DFT results

Within r2SCAN, HfTiIn2 (space group P4/mmm, no. 123) is found to have a free-carrier plasma energy without interband screening of 3.55 eV, a lowest plasmon frequency of 13.68 eV, a solar absorptance at zero transmittance of 47 %, a visible light transmittance of a 10 nm film of 28 % and an average imaginary part of the interband relative permittivity (800–2500 nm) of 30.